Simulation summary

compound & symmetry & method & result \\
\hline
LiSe6Te2Tl3 & No. 12 & r2SCAN+rVV10 & principal component of the electric field gradient at the lithium site -0.027 ×10²¹ V/m²; lithium electric field gradient (EFG) asymmetry parameter 0.03; magnitude of C_Q(Li) 0.026 MHz; highest pure quadrupole resonance frequency of lithium 0.013 MHz; principal component of the electric field gradient at the tellurium site -3.29 ×10²¹ V/m²; tellurium electric field gradient (EFG) asymmetry parameter 0.11 \\
MgS12Ti6 & No. 12 & r2SCAN & principal component of the electric field gradient at the magnesium site -0.64 ×10²¹ V/m²; magnesium electric field gradient (EFG) asymmetry parameter 0.00; magnitude of C_Q(Mg) 3.08 MHz; highest pure quadrupole resonance frequency of magnesium 0.923 MHz \\
Ba2MgB2S6 & C2/m & r2SCAN & principal component of the electric field gradient at the barium site 5.95 ×10²¹ V/m²; barium electric field gradient (EFG) asymmetry parameter 0.14; magnitude of C_Q(Ba) 33.9 MHz; highest pure quadrupole resonance frequency of barium 17.0 MHz; principal component of the electric field gradient at the magnesium site 2.02 ×10²¹ V/m²; magnesium electric field gradient (EFG) asymmetry parameter 0.26 \\
CuLa6Ni3 & No. 11 & r2SCAN & principal component of the electric field gradient at the copper site -2.39 ×10²¹ V/m²; copper electric field gradient (EFG) asymmetry parameter 0.20; magnitude of C_Q(Cu) 12.7 MHz; highest pure quadrupole resonance frequency of copper 6.41 MHz \\